{"compound": "F6GeMn", "space_group": "R-3", "method": "r²SCAN+U", "energy of formation [eV per atom]": -2.8}
{"compound": "CrGeO4", "space_group": "I41/a", "method": "HSE06", "calculated band gap [eV]": 1.7}
{"compound": "caesium nitrite (CsNO2)", "space_group": "Imm2", "system": "without spin polarization", "method": "r²SCAN+rVV10", "energy of formation [eV per atom]": -1.0, "experimental value": "CsNO2 (Pm-3m): formation enthalpy = -369.45 kJ/mol (298.15 K)"}
{"compound": "Co7Lu2", "space_group": "R-3m", "method": "r2SCAN", "net moment [μB per atom]": 1.2}
{"compound": "cubic dicalcium stannide", "space_group": "Fm-3m", "method": "r2SCAN", "density [g/cm³]": 3.08, "energy above competing phases [meV/atom]": 12, "cohesive energy [eV/atom]": 3.23, "experimental value": "Ca2Sn (Pnma): density = 3.47 g/cm³ (single crystal, 273 K)"}
{"compound": "KLi2P2", "space_group": "I4/mmm", "method": "r2SCAN", "energy of formation [eV per atom]": -0.6}
{"compound": "BaBi3ClO5", "space_group": "Cm", "method": "r²SCAN+rVV10", "volume [Å³ per atom]": 19}
{"compound": "CrMgO7P2", "space_group": "P2", "method": "r²SCAN+U", "energy of formation [eV per atom]": -2.5}
{"compound": "AsK3O4", "space_group": "I-42m", "method": "HSE06", "calculated band gap [eV]": 5.1}
{"compound": "TiCCl5F3", "space_group": "P-1", "method": "r²SCAN+rVV10", "net moment [μB per atom]": 0.0}
{"compound": "cation-ordered orthorhombic zinc titanium nitride", "method": "PBE", "bulk modulus [GPa]": 155}
{"compound": "K2NiF4-type rubidium tetrafluorozincate", "space_group": "I4/mmm", "method": "r2SCAN", "energy of formation [eV per atom]": -2.9}